First-principles data

Compound & System & Functional & Remark & Percentage of sites with q = 0 as the lowest-energy charge state [%] & Percentage of sites with q = +2 as the lowest-energy charge state [%] \\
\hline
V_O in amorphous In-Ga-Zn-O (In:Ga:Zn = 1:2:1 at. ratio) & Fermi level at the conduction band minimum (CBM), statistics over 32 possible electron trap sites & hybrid DFT (HSE06) & a learned potential made the glass; not checked against measurements & 66 & 34 \\
an O vacancy holding two H in amorphous InGaZnO4 of low density (5.53 g/cm³) & 8 sampled sites that can trap electrons, Fermi level at the conduction band minimum & DD-PBE0 & a learned potential made the glass; not checked against measurements & 88 & 12 \\